Computed values

Compound	Functional	Result
Ga in Si(001) (strain +0.5%, Δμ_Al = −0.4 eV)	r²SCAN	surface energy γ 1.41 J m-2; clearing chemical potential -0.458 eV; distance to the nearest phase transition 0.058 eV; ΔE_seg -1.35 eV
Ge in Si(001) at −1% strain under Sb at Δμ = −0.37 eV	r²SCAN	surface energy γ 0.706 J m-2; distance to the nearest phase transition 0.68 eV; ΔE_seg -0.0466 eV
Bi in Ge(001) at −1.5% strain under Sb at Δμ = −0.36 eV	r²SCAN	surface energy γ 0.600 J m-2; clearing chemical potential -0.808 eV; distance to the nearest phase transition 0.45 eV; ΔE_seg -2.02 eV